{"compound": "freestanding (100)-oriented HfO2 thin film 8 cation layers thick, cut from the ferroelectric orthorhombic Pca2_1 phase", "system": "polar axis [001], H2O-covered surfaces (2 H2O/25 Å² each)", "method": "one-shot HSE06 on r2SCAN+rVV10 orbitals and geometries", "remark": "not checked against measurements; sensitive to the arrangement of H", "change in ionization potential relative to the bare film (from the bulk VBM, averaged over both surfaces) [eV]": -1.79}